Computed values

1. Pd4MnTiHf6 [I4mm]: SOGGA (remark: not the ground state; doubtful: it includes the strain energy of another functional's geometry) ΔE_mix vs. P4mm Hf3TiPd2 and P4mm Hf3MnPd2 32.75 meV atom⁻¹